Q: What does DFT (PBEsol) give for the (11-20) surface of AlInO3 [R3c, no. 161] (10.3 Å film)?
A: The surface energy is 1.4 J/m².

Task: estimate the SCAN result for the (11-20) surface of AsClMg2 [R3m, no. 160] (4.4 Å film) (remark: doubtful: it includes the strain energy of another functional's geometry).
Answer: surface energy 0.4 J/m²

Q: What does MACE-MPA-0 (machine-learned potential) give for the (010) surface of orthorhombic NiSiTi [Pnma, no. 62] (7.3 Å film)?
A: The surface energy is 2.4 J/m².

Q: What does PET-OMat-S (machine-learned potential) give for the (110) surface of Co4Fe5Ni [P4/mmm, no. 123] (7.9 Å film)?
A: The surface energy is 2.2 J/m².

Task: estimate the optB88-vdW result for the (010) surface of AsNbPTa [Imm2, no. 44] (3.4 Å film) (remark: doubtful: it includes the strain energy of another functional's geometry).
Answer: surface energy 1.9 J/m²

Q: What does DFT (PBEsol) give for the (001) surface of PdSbSe [P213] (9.5 Å film)?
A: The surface energy is 0.6 J/m².

Q: What does DFT (PBEsol) give for the (110) surface of CdPtY [I4mm, no. 107] (7.8 Å film)?
A: The surface energy is 1.0 J/m².

Task: estimate the PET-OMAD-S (machine-learned potential) result for the (11-20) surface of BiKS2 [R-3m, no. 166] (4.2 Å film).
Answer: surface energy 0.3 J/m²

Q: What does DFT (r2SCAN) give for the (11-20) surface of CdMgSSe [P3m1, no. 156] (6.2 Å film)?
A: The surface energy is 0.5 J/m².

Q: What does DFT (PBE) give for the (11-20) surface of Al2NP [P3m1, no. 156] (6.9 Å film) (remark: doubtful: it includes the strain energy of another functional's geometry)?
A: The surface energy is 0.3 J/m².

Q: What does DFT (PBEsol) give for the (110) surface of TaRu2Al [P4/mmm] (4.4 Å film)?
A: The surface energy is 2.6 J/m².

Q: What does DFT (PBEsol) give for the (001) surface of AgMg2 [I4/mmm, no. 139] (15.1 Å film)?
A: The surface energy is 0.8 J/m².

Q: What does DFT-LDA give for the (110) surface of CuInTe2 [I-42d, no. 122] (4.3 Å film)?
A: The surface energy is 0.4 J/m².

Q: What does PET-OMAD-S (machine-learned potential) give for the (001) surface of Pb4Pt [Ccce, no. 68] (6.7 Å film)?
A: The surface energy is 0.6 J/m².

In experiments on O2Si (phase not stated), the mean surface energy is 0.287 J/m².
Q: What does MACE-MPA-0 (machine-learned potential) give for the (100) surface of stishovite (O2Si) [P42/mnm, no. 136] (12.7 Å film)?
A: The surface energy is 1.0 J/m².

Task: estimate the DFT (PBEsol) result for the (11-20) surface of CMoW [P3m1, no. 156] (4.6 Å film).
Answer: surface energy 3.5 J/m²

Task: estimate the DFT (PBEsol) result for the (100) surface of CoFe [Cmmm] (8.3 Å film).
Answer: surface energy 2.9 J/m²

Q: What does PET-OMat-S (machine-learned potential) give for the (100) surface of AlN5Sc4 [I4/m, no. 87] (6.9 Å film)?
A: The surface energy is 1.5 J/m².

Task: estimate the DFT-LDA result for the (110) surface of NbAs2 [C2/m] (9.3 Å film).
Answer: surface energy 1.6 J/m²

Q: What does DFT-LDA give for the (100) surface of CLi [Immm, no. 71] (10.9 Å film) (remark: doubtful: it includes the strain energy of another functional's geometry)?
A: The surface energy is 0.6 J/m².

Task: estimate the r2SCAN+rVV10 result for the (10-10) surface of HfCr2 [P63/mmc] (4.3 Å film) (remark: doubtful: it includes the strain energy of another functional's geometry).
Answer: surface energy 3.1 J/m²

In the lab, Pt (Fm-3m) shows a mean surface energy of 2.28 J/m² (polycrystal).
Task: estimate the PET-OMAD-S (machine-learned potential) result for the (111) surface of face-centered cubic Pt (20.5 Å film).
Answer: surface energy 1.6 J/m²

Q: What does LDA (VWN) give for the (010) surface of SiTi [Cmmm, no. 65] (6.2 Å film) (remark: doubtful: it includes the strain energy of another functional's geometry)?
A: The surface energy is 1.5 J/m².

When Zr (α (hcp), P63/mmc) is measured, the mean surface energy is 1.9 J/m².
Task: estimate the DFT (PBE) result for the (111) surface of face-centered cubic Zr (12.9 Å film).
Answer: surface energy 1.5 J/m²

Task: estimate the PBE+D3(BJ) result for the (11-20) surface of ZnTlGaO4 [R3m] (6.8 Å film) (remark: doubtful: it includes the strain energy of another functional's geometry).
Answer: surface energy 1.0 J/m²

Task: estimate the SevenNet-l3i5 (machine-learned potential) result for the (11-20) surface of AuPd [R-3m, no. 166] (5.7 Å film).
Answer: surface energy 1.4 J/m²

Q: What does r2SCAN+D4 give for the (010) surface of beta-Ag2Te [P21/c] (4.4 Å film) (remark: doubtful: it includes the strain energy of another functional's geometry)?
A: The surface energy is 0.5 J/m².

Q: What does DFT (PBEsol) give for the (11-20) surface of CGe2Si2Sn [P3m1, no. 156] (3.8 Å film)?
A: The surface energy is 0.9 J/m².

Task: estimate the DFT (r2SCAN) result for the (010) surface of Pt3NiSi4 [P21/m] (7.1 Å film).
Answer: surface energy 1.6 J/m²

Task: estimate the PBE+D3 result for the (10-10) surface of CaHgSb [P-62m, no. 189] (13.8 Å film) (remark: doubtful: it includes the strain energy of another functional's geometry).
Answer: surface energy 0.4 J/m²

Task: estimate the PET-MAD-S 1.6 (machine-learned potential) result for the (10-10) surface of PdTe2 [P-3m1, no. 164] (10.6 Å film).
Answer: surface energy 0.3 J/m²

Q: What does DFT (PBE) give for the (001) surface of pyrite-type NiS2 [Pa-3, no. 205] (8.3 Å film) (remark: doubtful: it includes the strain energy of another functional's geometry)?
A: The surface energy is 0.1 J/m².